HSE06 (partly with r2SCAN force constants) + T-matrix and Boltzmann transport run on MgO (Fm-3m), Al on Mg's site, charge +1, no free-carrier scattering (remark: the same calculation in r2SCAN missed its lab check on dopants that give free carriers; the defect's scattering is probably a little low) finished: threshold defect concentration (lowering the lattice thermal conductivity at 300 K by 10%) = 1.3e+20 cm⁻³
HSE06 (partly with r2SCAN force constants) + T-matrix and Boltzmann transport run on monoclinic hafnium dioxide, Si_Hf defect, charge -2, no free-carrier scattering, averaged over directions (remark: the same calculation in r2SCAN missed its lab check on dopants that give free carriers; the defect's scattering is probably a little low; the host's anharmonic force constants fit less well than usual) finished: threshold defect concentration (lowering the lattice thermal conductivity at 300 K by 10%) = 4.7e+19 cm⁻³, threshold defect concentration (lowering the lattice thermal conductivity at 300 K by 50%) = 6.6e+20 cm⁻³
PBEsol (partly with r2SCAN force constants) + T-matrix and Boltzmann transport run on 3C-carborundum, Au_C defect, charge +3, no free-carrier scattering (remark: the same calculation in r2SCAN missed its lab check on dopants that give free carriers; the defect's scattering is probably a little low; from a small supercell, whose images affect the defect strongly) finished: threshold defect concentration (lowering the lattice thermal conductivity at 300 K by 10%) = 2.9e+18 cm⁻³, threshold defect concentration (lowering the lattice thermal conductivity at 300 K by 50%) = 3.9e+19 cm⁻³
r2SCAN + T-matrix and Boltzmann transport run on elemental silicon, Mg_i defect, charge +2, no free-carrier scattering (remark: this method missed its lab check on dopants that give free carriers) finished: threshold defect concentration (lowering the lattice thermal conductivity at 300 K by 10%) = 1.9e+19 cm⁻³, threshold defect concentration (lowering the lattice thermal conductivity at 300 K by 50%) = 3.5e+20 cm⁻³
HSE06 (partly with r2SCAN force constants) + T-matrix and Boltzmann transport run on β-trisilicon tetranitride, As_i defect, charge +2, 1 unpaired electron, no free-carrier scattering, averaged over directions (remark: the same calculation in r2SCAN missed its lab check on dopants that give free carriers; the defect's scattering is probably a little low; leaves out scattering by the defect's spin or reorientation; this method makes the pure crystal's conductivity far too high; a defect's relative effect may be much too large; rough, as an atom is too loosely held to be harmonic) finished: threshold defect concentration (lowering the lattice thermal conductivity at 300 K by 10%) = 1.2e+19 cm⁻³, threshold defect concentration (lowering the lattice thermal conductivity at 300 K by 50%) = 1.6e+20 cm⁻³
HSE06 (partly with r2SCAN force constants) + T-matrix and Boltzmann transport run on aluminium nitride, P_Al defect, charge +2, no free-carrier scattering, averaged over directions (remark: the same calculation in r2SCAN missed its lab check on dopants that give free carriers; the defect's scattering is probably a little low) finished: threshold defect concentration (lowering the lattice thermal conductivity at 300 K by 10%) = 2.9e+19 cm⁻³, threshold defect concentration (lowering the lattice thermal conductivity at 300 K by 50%) = 5.1e+20 cm⁻³
PBEsol (partly with r2SCAN force constants) + T-matrix and Boltzmann transport run on IGZO (R3m), Sc_Ga defect, ordered model, neutral, averaged over directions (remark: the same calculation in r2SCAN missed its lab check; the real, disordered material conducts heat much less well) finished: threshold defect concentration (lowering the lattice thermal conductivity at 300 K by 10%) = 5.8e+20 cm⁻³
PBEsol (partly with r2SCAN force constants) + T-matrix and Boltzmann transport run on gallium(III) nitride, Li_Ga defect, charge -2, no free-carrier scattering, averaged over directions (remark: the same calculation in r2SCAN missed its lab check on dopants that give free carriers; the defect's scattering is probably a little low) finished: threshold defect concentration (lowering the lattice thermal conductivity at 300 K by 10%) = 9.2e+18 cm⁻³, threshold defect concentration (lowering the lattice thermal conductivity at 300 K by 50%) = 1.4e+20 cm⁻³
HSE06 (partly with r2SCAN force constants) + T-matrix and Boltzmann transport run on wurtzite beryllia (P6_3mc), C_Be defect, charge -4, C relaxed off the site, like an interstitial beside a vacancy, no free-carrier scattering, averaged over directions (remark: the same calculation in r2SCAN missed its lab check on dopants that give free carriers; the defect's scattering is probably a little low) finished: threshold defect concentration (lowering the lattice thermal conductivity at 300 K by 10%) = 2.6e+18 cm⁻³, threshold defect concentration (lowering the lattice thermal conductivity at 300 K by 50%) = 2.7e+19 cm⁻³
PBEsol (partly with r2SCAN force constants) + T-matrix and Boltzmann transport run on boron nitride (F-43m), H_N defect, charge -2, H relaxed off the site, like an interstitial beside a vacancy, no free-carrier scattering (remark: the same calculation in r2SCAN missed its lab check on dopants that give free carriers; the defect's scattering is probably a little low; from a small supercell, whose images affect the defect strongly; rough, as a distortion around the defect is nearly unstable) finished: threshold defect concentration (lowering the lattice thermal conductivity at 300 K by 10%) = 4.5e+18 cm⁻³, threshold defect concentration (lowering the lattice thermal conductivity at 300 K by 50%) = 5.9e+19 cm⁻³
r2SCAN + T-matrix and Boltzmann transport run on indium(III) arsenide, O_As defect, charge +1, no free-carrier scattering (remark: this method missed its lab check on dopants that give free carriers; the defect's scattering is probably a little low; the host's gap nearly or wholly closes in this functional; rough, as an atom is too loosely held to be harmonic) finished: threshold defect concentration (lowering the lattice thermal conductivity at 300 K by 10%) = 1.4e+18 cm⁻³, threshold defect concentration (lowering the lattice thermal conductivity at 300 K by 50%) = 3.5e+19 cm⁻³
r2SCAN + T-matrix and Boltzmann transport run on zinc-blende InP (F-43m), Si on P's site, charge -1, no free-carrier scattering (remark: this method missed its lab check on dopants that give free carriers; the defect's scattering is probably a little low; the change in the bonds probably reaches beyond the atoms calculated) finished: threshold defect concentration (lowering the lattice thermal conductivity at 300 K by 10%) = 3.2e+19 cm⁻³, threshold defect concentration (lowering the lattice thermal conductivity at 300 K by 50%) = 5.4e+20 cm⁻³
r2SCAN + T-matrix and Boltzmann transport run on zinc(II) oxide, Ti_Zn defect, charge +2, no free-carrier scattering, averaged over directions (remark: this method missed its lab check on dopants that give free carriers; the defect's scattering is probably a little low) finished: threshold defect concentration (lowering the lattice thermal conductivity at 300 K by 10%) = 3.2e+19 cm⁻³, threshold defect concentration (lowering the lattice thermal conductivity at 300 K by 50%) = 4.5e+20 cm⁻³
r2SCAN + T-matrix and Boltzmann transport run on zinc-blende GeSi, Al_i defect, ordered model, charge +1, no free-carrier scattering (remark: this method missed its lab check on dopants that give free carriers; the real, disordered material conducts heat much less well) finished: threshold defect concentration (lowering the lattice thermal conductivity at 300 K by 10%) = 8.7e+18 cm⁻³, threshold defect concentration (lowering the lattice thermal conductivity at 300 K by 50%) = 1.3e+20 cm⁻³
r2SCAN + T-matrix and Boltzmann transport run on tetragonal rutile stannic oxide, N_O defect, neutral, 1 unpaired electron, averaged over directions (remark: this method missed its lab check; leaves out scattering by the defect's spin or reorientation) finished: threshold defect concentration (lowering the lattice thermal conductivity at 300 K by 10%) = 3.5e+20 cm⁻³
HSE06 (partly with r2SCAN force constants) + T-matrix and Boltzmann transport run on gallium(III) arsenide, Li_i defect, charge +1, no free-carrier scattering (remark: the same calculation in r2SCAN missed its lab check on dopants that give free carriers; the defect's scattering is probably a little low) finished: threshold defect concentration (lowering the lattice thermal conductivity at 300 K by 10%) = 5.1e+19 cm⁻³
r2SCAN + T-matrix and Boltzmann transport run on cubic boron monoarsenide (F-43m), H_i defect, neutral, 1 unpaired electron (remark: this method missed its lab check; leaves out scattering by the defect's spin or reorientation; rough, as an atom is too loosely held to be harmonic) finished: threshold defect concentration (lowering the lattice thermal conductivity at 300 K by 10%) = 7.5e+17 cm⁻³, threshold defect concentration (lowering the lattice thermal conductivity at 300 K by 50%) = 8.4e+18 cm⁻³
r2SCAN + T-matrix and Boltzmann transport run on α-aluminium oxide, vacancy on the O sublattice, neutral, averaged over directions (remark: this method missed its lab check; a lower structure may have been missed; this charge state may not be the stable one) finished: threshold defect concentration (lowering the lattice thermal conductivity at 300 K by 10%) = 9.5e+19 cm⁻³
r2SCAN + T-matrix and Boltzmann transport run on carbon (Fd-3m), Zn_C defect, charge +1, 3 unpaired electrons, no free-carrier scattering (remark: this method missed its lab check on dopants that give free carriers; leaves out scattering by the defect's spin or reorientation) finished: threshold defect concentration (lowering the lattice thermal conductivity at 300 K by 10%) = 1.6e+18 cm⁻³, threshold defect concentration (lowering the lattice thermal conductivity at 300 K by 50%) = 2.4e+19 cm⁻³
HSE06 (partly with r2SCAN force constants) + T-matrix and Boltzmann transport run on α-Ga2O3 (R-3c), Sb on Ga's site, neutral, averaged over directions (remark: the same calculation in r2SCAN missed its lab check) finished: threshold defect concentration (lowering the lattice thermal conductivity at 300 K by 10%) = 6e+19 cm⁻³
HSE06 (partly with r2SCAN force constants) + T-matrix and Boltzmann transport run on B3 aluminium phosphide, W_Al defect, charge +1, 2 unpaired electrons, no free-carrier scattering (remark: the same calculation in r2SCAN missed its lab check on dopants that give free carriers; the defect's scattering is probably a little low; leaves out scattering by the defect's spin or reorientation) finished: threshold defect concentration (lowering the lattice thermal conductivity at 300 K by 10%) = 1.4e+18 cm⁻³, threshold defect concentration (lowering the lattice thermal conductivity at 300 K by 50%) = 4.1e+19 cm⁻³
r2SCAN + T-matrix and Boltzmann transport run on gallium(III) phosphide, Hf_Ga defect, charge +1, no free-carrier scattering (remark: this method missed its lab check on dopants that give free carriers; the defect's scattering is probably a little low) finished: threshold defect concentration (lowering the lattice thermal conductivity at 300 K by 10%) = 7.8e+17 cm⁻³, threshold defect concentration (lowering the lattice thermal conductivity at 300 K by 50%) = 2e+19 cm⁻³